Q: What does SCAN+rVV10 give for the (010) surface of YHOS (P21/m) (5.8 Å film)?
A: The E_vac − E_CBM is 2.02 eV.

Q: What does r2SCAN meta-GGA give for rhombohedral Sr₂PtNiO₆(112̄0) (R3̄, No. 148) (slab thickness = 11.1 Å)?
A: The E_vac − E_CBM is 5.53 eV.